First-principles data

According to DFT (LDA), the (11-20) surface plane of trigonal NaIrS2 (space group No. 164) (7.3 Å film) has an ionisation energy of 4.75 eV.
At the OFR2 level, a neutral Pt vacancy (10-fold site) in trigonal Ca2Pt6Si3 (space group No. 157) (33-atom cell) shows an average DOS within approximately ±0.4 eV of the Fermi level of 0.397 states/eV per atom.
At the DFT-PBEsol level, trigonal CaMgCu2P2 (space group No. 164) shows a V/N of 16.3 Å³/atom.
At the DFT-r2SCAN level, Be substituting for Bi in rhombohedral BiFeO3 (space group R3c) (1 in 8) shows a substitution energy of -0.06 eV.
According to PET-MAD-S 1.6 (machine-learned potential), trigonal ordered Mg0.25Cd0.75S0.25Te0.75 (space group No. 156) has an incompressibility of 41 GPa.
According to optB88-vdW, a sheet of ScGeBiTe4 (space group R3m) (1 layer) (remark: doubtful) has a conduction band minimum below the vacuum level of 4.98 eV.
At the HISS level, orthorhombic HfNb2Sb (space group No. 63) shows an average DOS within approximately ±0.2 eV of the Fermi level of 0.415 states/eV per atom.
According to vdW-DF2, a Cs atom occupying a K lattice site (site 2 of 2) in monoclinic K2Cu2GeS4 (space group No. 13) (1 in 8) (remark: doubtful: it includes the strain energy of another functional's geometry) has a substitution energy of 0.06 eV.
According to DFT-r2SCAN, monoclinic La4SbN2 (space group No. 11) has an average DOS within approximately ±0.4 eV of the Fermi level of 0.588 states/eV per atom.
At the DFT-PBEsol level, the (10-10) surface of Nb2Co3Ge (space group P63/mmc) (4.2 Å film) shows an average DOS within approximately ±0.2 eV of the Fermi level of 1.342 states/eV per atom.
According to DFT-r2SCAN, monoclinic Hf2Zr4Nb2CN7 (space group No. 8) (far pair) has an average DOS within approximately ±0.4 eV of the Fermi level of 0.346 states/eV per atom and a defect pairing energy (negative when pairing is favourable) of -0.033 eV.
According to TASK, a nanosheet of orthorhombic MoSTe (space group No. 44) (1 layer) has a calculated bandgap energy of 1.38 eV.
At the DFT-HSE06 level, rhombohedral Nb4VSn2 (space group No. 166) shows a calculated bandgap energy of 0.00 eV.
According to DFT-HSE06, the (001) surface plane of orthorhombic YScIr (space group No. 62) (12.8 Å film) has a calculated bandgap energy of 0.00 eV.
According to DFT-PBEsol, the (100) surface plane of tetragonal YRuZn2 (space group No. 139) (8.0 Å film) has a work function φ of 3.78 eV.
At the DFT-PBEsol level, a Re atom occupying a Mn lattice site in monoclinic Rb2NaMnO4 (space group No. 11) (1 in 4) shows a total spin moment m_s of the cell of 6 μB and a max. atomic spin moment m_s of 1.447 μB.